DFT results

When NaBaInAs2 [C2/m] is calculated with HSE06, the formation energy is -0.75 eV/atom. When BrIZn [Cc] is calculated with r2SCAN+rVV10, the magnetic moment is 0.00 μB/atom. When Be3Pd [I4/mmm] is calculated with r²SCAN, the formation energy is -0.30 eV/atom. When BaSn2O3 [R-3m] is calculated with r²SCAN, the magnetic moment is 0.00 μB/atom. When MoO6RbV [Pnma] is calculated with r²SCAN, the magnetic moment is 0.00 μB/atom. We ran r²SCAN on RbAc2CuTeS3 [Cmcm] and found that its formation energy is -1.80 eV/atom. When ordered Na0.5Li0.5RaF3 [Fm-3m] is calculated with r2SCAN+rVV10, the volume is 14.1 Å³/atom. We ran a learned potential, quasi-harmonic to first order, on a structure that the potential relaxed and DFT didn't on LaTeBr [Pnma] and found that its thermal expansion along c at 300 K by a learned potential is 14.6 10⁻⁶/K. When B2 OsTi is calculated with PBEsol, the resistivity at 300 K is 3.9 μΩ cm. When B2Na3O6Sc [P-3] is calculated with HSE06, on the structure from r2SCAN, of the electrons alone, at long wavelengths, the refractive index in HSE06 is 1.624 and the birefringence in HSE06 is 0.107. We ran r2SCAN+rVV10 on K2PdSr2 [P-3m1] and found that its magnetic moment is 0.00 μB/atom. When Ba4O9P2Ti5 [P4/mmm] is calculated with r²SCAN, the width of the hyperbolic range of photon energy is 0.02 eV, the chroma C* is 7, the lightness L* is 49, the redness a* is -1, the yellowness b* is -7 and the least plasma energy over polarisations is 0.39 eV. When KNaO4S [P3m1] is calculated with r²SCAN, the electronic permittivity is 2.26, the lowest optical vibration is -110 cm⁻¹ and the highest vibration at Γ, with the longitudinal shift is 1251 cm⁻¹. When Au7Rb4Sn2 [R-3m] is calculated with r²SCAN, the formation energy is -0.39 eV/atom. We ran r²SCAN on LiS2Sb [R-3] and found that its magnetic moment is 0.00 μB/atom. We ran r²SCAN on PtTl2 [Fm-3m] and found that its phonon-limited resistivity at 300 K along the best direction in r2SCAN is 10.87 μΩ cm, its ratio of the highest to the lowest resistivity by direction in r2SCAN is 1, its phonon-limited resistivity at 77 K by Ziman's formula in r2SCAN is 2.46 μΩ cm, its rise of the phonon-limited resistivity with temperature at 300 K in r2SCAN is 0.34 % per K, its Drude lifetime of the electrons at 300 K in r2SCAN is 10.9 fs and its plasma energy in r2SCAN is 6.43 eV.